First-principles data

Formula; System; Method; Remark; Initial-state O 1s binding energy relative to the average for oxygen in the defect-free film [eV]; Defect-induced initial-state shift in the O 1s binding energy of the same atom [eV]
InGaZnO4 in a low-density amorphous state at 4.75 g/cm³; "O atom (bonded to 2 In and 1 Ga; 2.92 Å from the defect) at interstitial H (charge +1; as a hydroxyl; nearest metals In at 2.5 Å, In at 2.5 Å, Zn at 2.6 Å, In at 2.7 Å and In at 2.7 Å)"; DFT-r2SCAN; "not checked against measurements; a learned potential made the glass; without the cell's charged background, about 0.2 eV higher per unit of positive charge; with the core hole its sign may differ"; 0.23; 0.34